Computed values

| Formula | Symmetry | System | Method | Remark | Result |
|---|---|---|---|---|---|
| InAg2 | Cm, #8 | - | r²SCAN | - | density of states within about 0.2 eV of the Fermi energy 0.232 states/eV per atom |
| Ge2SbGaTe5 | P3m1, #156 | +2% biaxial strain in the (0001) plane | vdW-DF-C09 | doubtful | density of states within about 0.2 eV of the Fermi energy 0.225 states/eV per atom |
| Au2NiAg | Pmm2, #25 | at 16 GPa | PBEsol | - | density of states within about 0.2 eV of the Fermi energy 0.651 states/eV per atom; mean magnitude of the group velocity on the Fermi surface 4.275 10⁵ m/s |
| Al4NiPtIr2 | Pm, #6 | on the lattice of Ir2PtNiSi4 | PBEsol | - | density of states within about 0.2 eV of the Fermi energy 0.430 states/eV per atom |
| ordered Cd0.75Zn0.25O | Imm2, #44 | - | PBE | doubtful | density of states within about 0.2 eV of the Fermi energy 0.021 states/eV per atom |
| RuTaBa2O6 | P4/mmm, #123 | - | LDA | - | density of states within about 0.2 eV of the Fermi energy 0.435 states/eV per atom; spin polarization P close to the Fermi level -5.16 %; largest atomic spin magnetic moment 0.219 μ_B |
| GaScP2 | R-3m, #166 | - | PW91 | - | density of states within about 0.2 eV of the Fermi energy 0.316 states/eV per atom; mean magnitude of the group velocity on the Fermi surface 4.820 10⁵ m/s |
| Be2Ge | Fm-3m, #225 | - | PBE | - | density of states within about 0.2 eV of the Fermi energy 0.097 states/eV per atom |
| RuBiO3 | R3c, #161 | - | PBE | - | density of states within about 0.2 eV of the Fermi energy 0.695 states/eV per atom; GH 51.89 GPa; VRH Young's modulus 138.7 GPa; second-order elastic constant C11 264.7 GPa; second-order elastic constant C12 186.5 GPa; second-order elastic constant C13 97.24 GPa |
| CuS2 | Pnnm, #58 | +1.5% uniaxial strain along [100] | PBE | - | density of states within about 0.2 eV of the Fermi energy 0.448 states/eV per atom; strain energy 1.018 meV/atom; uniaxial tensile stress (negative in compression) 1.398 GPa |
| NbTaN | P4/nmm, #129 | +2% biaxial strain in the (110) plane | PBEsol | - | density of states within about 0.2 eV of the Fermi energy 0.613 states/eV per atom; strain energy 14.75 meV/atom; mean in-plane stress σ∥ (positive = tensile) 8.683 GPa |
| VPtSe4 | C2/m | +2.4% biaxial strain in the (100) plane | vdW-DF-cx | - | density of states within about 0.2 eV of the Fermi energy 0.451 states/eV per atom; spin polarization P close to the Fermi level 66.61 %; largest atomic spin magnetic moment 1.487 μ_B |
| Ni3Al4 | C2/m | +0.5% uniaxial strain along [010] | LDA | - | density of states within about 0.2 eV of the Fermi energy 0.485 states/eV per atom; strain energy 0.100 meV/atom; uniaxial tensile stress (negative in compression) 0.578 GPa |
| Ni2Pt | I4/mmm, #139 | +0.8% uniaxial strain along [110] | PBE | - | density of states within about 0.2 eV of the Fermi energy 1.566 states/eV per atom; mean magnitude of the group velocity on the Fermi surface 2.839 10⁵ m/s; spin polarization P close to the Fermi level -69.88 %; largest atomic spin magnetic moment 0.708 μ_B; strain energy 0.375 meV/atom; uniaxial tensile stress (negative in compression) 1.387 GPa |
| RuScP | P-62m, #189 | - | r²SCAN | - | density of states within about 0.2 eV of the Fermi energy 0.295 states/eV per atom |
| AuInO | Cmme, #67 | at 3 GPa | PBEsol | - | density of states within about 0.2 eV of the Fermi energy 0.110 states/eV per atom |